Simulation summary

Crystal; Case; Method; Remark; ¹⁷O quadrupole coupling C_Q (eQV_zz/h) [MHz]
amorphous InGaZnO4 (cooled at 270 K/ps); "O atom (bonded to 1 In and 3 Zn; 3.89 Å from the defect) at an O vacancy holding one H (charge +1; as H on metal; the missing O was bonded to 1 In, 1 Ga and 1 Zn; nearest metals Ga at 2.0 Å, In at 2.1 Å, Zn at 2.7 Å, In at 3.1 Å and Ga at 3.4 Å)"; LAK on r²SCAN geometries; "such values missed their lab check; a learned potential made the glass"; -1.76